DFT results

Within r2SCAN+rVV10, the monoclinic polymorph of HfO2 (space group P21/c) (lattice-matched to the polar phase's (011) plane under +2% biaxial strain, in its own preferred orientation by energy) (remark: not checked against measurements) is found to have a shortest cell edge in the pseudocubic setting of 4.895 Å, a median of the three pseudocubic lattice parameters of 5.012 Å and a longest edge of the pseudocubic cell of 5.336 Å.
Within r2SCAN+rVV10 on rescaled PBEsol geometries, (0001) cleavage through a layer of substitutional P on Co sites in Co [P63/mmc, no. 194] (P areal density 4.78 nm⁻², i.e. 1 per 4 in-plane primitive cells, uncharged cell, interlayer spacing 1.98 Å at the cut) (remark: not checked against measurements) is found to have a change in rigid work of separation per P atom relative to the pure crystal of -1.27 eV, a peak tensile stress in unrelaxed cleavage, approximated by the stress at PBEsol's peak-stress opening of 29.6 GPa and a relative change in maximum cleavage stress compared with the pristine crystal, estimated at the PBEsol peak-stress separation of -19.7 %.
Within r2SCAN+rVV10, one H2 molecule in amorphous Si2N2O (at one cell's bottleneck, in a ring of 5 Si, 4 N and 1 O atoms, centred 1.87 Å from the nearest atom of the undisturbed glass, closest contact H to N 1.93 Å) (remark: not checked against measurements; a learned potential made the glass) is found to have a permeation energy barrier ΔE_perm (top of the easiest pathway through the glass, with the free gas as zero) of 1.67 eV, a bottleneck energy of the easiest diffusion path through the glass, relative to the most stable site of 1.79 eV and a ΔZPE (permeation barrier) of 0.19 eV.
Within HSE06-D3(BJ)//r2SCAN+rVV10 with a CCSD(T) cluster correction, the etch step (*O)3Si(CF3) + HF(g) → (*O)2SiF(CF3) + *OH (HF breaking the Si-O back bond) on α-cristobalite SiO2(101) slab terminated by 4.9 single Si–OH groups per nm² of surface (1.63 nm² surface cell) (remark: not checked against measurements) is found to have an E_ads of the reactant (negative if bound) of -0.47 eV and an E(product) − E(separated reactants) of -0.25 eV.
Within a collision-limit estimate on ωB97M-V//PBE0-D3(BJ), the gas-phase reaction AlCl2(OH) → AlCl2 + OH (remark: not checked against measurements) is found to have a common logarithm of an upper bound on the high-pressure-limit rate constant in s⁻¹ at 200 °C of -40.9, a common logarithm of an upper bound on the high-pressure-limit rate constant in s⁻¹ at 300 °C of -30.7 and a common logarithm of an upper bound on the high-pressure-limit rate constant in s⁻¹ at 400 °C of -23.6.
Within rev-vdW-DF2//r2SCAN+rVV10, the reaction HfCp(NMe2)3 → Hf(C5H5)(NMe2)2* + NMe2* (HfCp(NMe2)3 = (cyclopentadienyl)tris(dimethylamido)hafnium) at a full inhibitor layer of butyl(dimethylamino)dimethylsilane (bound by SiMe2(nBu)(NMe2) → SiC8H20N* + ½ H2; 1.3 per nm²), less one molecule per cell, on clean Cu(111) (1.48 nm² supercell) (remark: not checked against measurements; the inhibitors move aside, over an unknown barrier) is found to have an ETS relative to the separated reactants of 0.08 eV, a transition-state energy relative to the adsorbed state of 1.14 eV, a ΔETS = ETS(with inhibitor) − ETS(without inhibitor), best site on each surface of 0.27 eV and an E(adsorbed products) − E(separated reactants) of -0.79 eV.
Within transition-state theory on RPBE with PBEsol's prefactor, a single Ru adatom on two layers of pseudomorphic Rh on Ir(111) (remark: not checked against measurements; functionals disagree on its spin; the added element's arrangement is assumed) is found to have a per-path rate constant for hopping in the lowest-barrier direction at 25 °C of 1.6e+08 s⁻¹, a per-path rate constant for hopping in the lowest-barrier direction at 100 °C of 1.2e+09 s⁻¹, a per-path rate constant for hopping in the lowest-barrier direction at 250 °C of 1.3e+10 s⁻¹ and a per-path rate constant for hopping in the lowest-barrier direction at 400 °C of 4.6e+10 s⁻¹.
Within DFT (r2SCAN), an O atom (bonded to 1 In and 3 Zn; 2.61 Å from the defect) at an O vacancy holding one H (charge -1; as H on metal; the missing O was bonded to 3 In; nearest metals In at 1.9 Å, In at 2.0 Å, In at 2.2 Å, Zn at 3.0 Å and In at 3.1 Å) in amorphous InGaZnO4 (remark: such values missed their lab check; a learned potential made the glass; it may ionize in a larger cell; metals trap two of the electrons, and in HSE06 such forms are almost never as stable as charge +1) is found to have a NQCC C_Q for ¹⁷O of -1.81 MHz and a quadrupolar asymmetry of 0.40.
Sn substituting for C at the (111) coherent twin boundary in C [Fd-3m, no. 227] (charge state 0) was studied in PBEsol on r2SCAN geometries (remark: not checked against measurements), where its segregation energy at the site closest to the fault plane (negative = bound) equals -0.470 eV.
One impact of a neutral 15 eV Ar atom on (2×1)-reconstructed silicon (100) surface with one chlorine atom bonded to each dimer atom (incident along the normal, aimed at a point 0.1 Å from the highest Si atom, on a line that passes 0.75 Å from Cl 1.9 Å above the top and 0.10 Å from Si at the top, slab at 0 K, depths below the host's highest atom, negative above it) was studied in r2SCAN molecular dynamics (remark: one trajectory, not a mean), where its distance from the projectile to the nearest atom at 58 fs equals 2.44 Å, its distance from the projectile to the nearest atom at 99.9 fs equals 3.29 Å, its distance from the projectile to the nearest atom at 183.9 fs equals 3.25 Å, its distance from the projectile to the nearest atom at 267.9 fs equals 3.48 Å, its distance from the projectile to the nearest atom at 351.9 fs equals 3.85 Å and its distance from the projectile to the nearest atom at 435.9 fs equals 4.06 Å.
Within PBEsol ΔSCF on r2SCAN+rVV10 geometries, a surface Al atom (bonded to 5 O; 1.4 Å below the adsorbate-free surface's top heavy atom) beside intact adsorbed BBr3 on α-Al2O3 (0001) (hydroxylated, bridging OH: 15.3 nm⁻²) (adsorbed at an areal density of 0.73/nm²) (remark: its lab check passed, but had no case like this; its calibration, in a metal, may not carry over; a bond of the surface opens) is found to have an Al 2p3/2 BE (vs. E_vac of the adsorbate-free surface, one-point calibration to experiment) of 77.73 eV.
Within HSE06 + Boltzmann transport with a constant mean free path, ZnLi2Si [P63/mmc, no. 194] (DFT-r2SCAN optimised crystal structure) (remark: the same calculation in r2SCAN missed its lab check; so anisotropic that a polycrystal's value can lie far from the mean) is found to have an apparent charge-carrier density from the modulus of the mean Hall constant at 295 K of 0.956 ×10²² cm⁻³ and a μH/λ at 295 K (mean free path λ in nm) of 1.34 cm2/V·s.
Within r2SCAN + a Boltzmann size-effect model, C49 HfSi2 [Cmcm] ((110) top surface, current in that plane and perpendicular to [001], single crystal with fully diffuse surfaces) (remark: not checked against measurements; its bulk resistivity comes from a calculation that missed its lab check) is found to have a thin-film resistivity at 295 K and 5 nm thickness of 73.3 μΩ cm, a thin-film resistivity at 295 K and 10 nm thickness of 55.1 μΩ cm and a thin-film resistivity at 295 K and 20 nm thickness of 44.9 μΩ cm.
Within DFT (r2SCAN), InGaZnO4 (R3m) with Zr on 11.1% of the In sites (1.4×10²¹ cm⁻³) (crystal with Ga and Zn in separate layers, periodic array of neutral dopants, at the undoped r2SCAN lattice, no spin-orbit coupling) (remark: not checked against measurements) is found to have a cell volume times rms matrix element of the dopant potential between conduction states separated by 0.73 Å⁻¹ and lying 1.51 eV from the band edge of 35 eV Å³.
An In atom (bonded to 5 O at 2.08 to 2.18 Å) in amorphous In-Ga-Zn oxide (In:Ga:Zn = 1:3:2) (defect-free, quenched sample 1) was studied in DFT (r2SCAN) (remark: such values missed their lab check, which had only other elements; a learned potential made the glass), where its QCC C_Q for In-115 equals 153 MHz and its quadrupolar asymmetry equals 0.74.
the gas-phase reaction Zr(OtBu)4 + H2S → Zr(OtBu)3(SH) + tBuOH was studied in transition-state theory on r2SCAN-D4//PBE0-D3(BJ) (remark: not checked against measurements; the saddle lies below the separated products; the barrier from the reactants' complex may be much higher), where its base-10 logarithm of the per-molecule reaction rate in s⁻¹ at 200 °C and p(co-reactant) = 100 Pa equals 0.4, its base-10 logarithm of the per-molecule reaction rate in s⁻¹ at 300 °C and p(co-reactant) = 100 Pa equals 0.4 and its base-10 logarithm of the per-molecule reaction rate in s⁻¹ at 400 °C and p(co-reactant) = 100 Pa equals 0.3.